Simulation summary

PBE predicts that a (110) slab of c-boron nitride (9.0 Å thick film) has a surface energy per unit area of 2.78 J m-2.
optB88-vdW predicts that a (110) slab of thortveitite-type indium germanate (5.3 Å thick film) (remark: doubtful: it includes the strain energy of another functional's geometry) has a surface energy per unit area of 1.09 J m-2.
PBE gives a (11-20) slab of rhombohedral SnZnLi3 (space group R3m, rhombohedral) (9.1 Å thick film) a surface energy per unit area of 0.62 J m-2.
PBE predicts that a (100) slab of orthorhombic VNb2N3 (space group Pmn2_1, orthorhombic) (4.4 Å thick film) has a surface energy per unit area of 2.83 J m-2.